Computed values

According to BEEF-vdW on rev-vdW-DF2 geometries, an ordered monolayer of the phosphonic acid C2H7O3P (R-PO(OH)2 → RPO3H* + H*, R = ethyl, H* on a surface anion) on clean AlN(10-10) surface (2-molecule cell, 4.32 molecules/nm²) (remark: this kind of calculation missed its lab check; such changes were mostly too negative; protons moved, so the layer isn't quite the equation's product; the molecules pull a cation off the surface, and may etch it) has a change in work function on coating (the step in the vacuum level, with no band bending) of -0.52 eV.